Calculated properties

aqueous oxidation of the Ge-H bond of Ge(GeH3)3-H (a cluster model of germanium) by peracetic acid with HF, 3 further explicit waters, etchant at 1 mol/L, its parts already together, one-step oxidation
functional: ωB97M-V/C-PCM//B3LYP-D4
remark: this method missed its lab check
ΔG(separated reactants → reactant complex) at 25 °C: 39.7 kJ mol⁻¹
relative Gibbs energy of the post-reaction complex (25 °C, separated reactants as zero): -327.9 kJ mol⁻¹

NiCp(NO) adsorbed on Ni/Si-terminated NiSi(111) precovered with 7.8 Ni per nm², 1.16 nm² cell
functional: rev-vdW-DF2
Ni–N bond distance in the adsorbate: 1.90 Å
N–O bond distance in the adsorbate: 1.22 Å